1. SrRuFeO6 (P-31c), -4.5% biaxial strain parallel to (0001): HSE06 hybrid DFT magnetic moment per atom 0.7 μB per atom
2. RhSeSO8 (Cm), 8 GPa: rev-vdW-DF2 magnetic moment per atom 0.1 μB per atom
3. Ta2Co3NiSi4 (P-4m2), on the lattice of Hf2Co3NiSi4: vdW-DF-cx magnetic moment per atom 0.1 μB per atom
4. BaIrPtO6 (P312): HSE06 hybrid DFT magnetic moment per atom 0.3 μB per atom